First-principles data

corundum (Al2O3), (H_i + Ga_Al) complex, total magnetic moment 1 μB for q = -2 and 0 μB for q = -3, metastable configuration at q = -3 by HISS (remark: the pair isn't bound at some charges; such values missed their lab check) -> vertical photoionization energy (electron release from charge -3) 2.22 eV, vertical emission energy if radiative (hole capture at charge -3) 7.22 eV
beta-Si3N4, (C_Si + B_Si) complex, net magnetization 0 μB (q = -1), 1 μB (q = -2) by HSE06 (remark: the pair isn't bound at some charges; such energies were too low in their lab check) -> vertical photoionization energy (electron release from charge -2) 2.60 eV, vertical emission energy if radiative (hole capture at charge -2) 3.17 eV